Calculated properties

GAM gives Ba<sub>6</sub>Sr<sub>2</sub>MgCa<sub>3</sub> (Imm2) (+1.5% uniaxial strain along [100]) (remark: without LO-TO splitting) a top zone-centre optical mode of 147 cm^-1.
optB88-vdW predicts that ZrAgAl<sub>2</sub> (P4/mmm) (remark: without LO-TO splitting) has a top zone-centre optical mode of 294 cm^-1.
PBEsol gives MgBeZn<sub>4</sub>S<sub>6</sub> (P3m1) (remark: without LO-TO splitting) a top zone-centre optical mode of 601 cm^-1.
PBEsol gives Rh<sub>7</sub>In (Fm-3m) (remark: without LO-TO splitting) a top zone-centre optical mode of 261 cm^-1.